Cd3AsI2Br (space group Pm); r2SCAN+rVV10; formation energy -0.56 eV/atom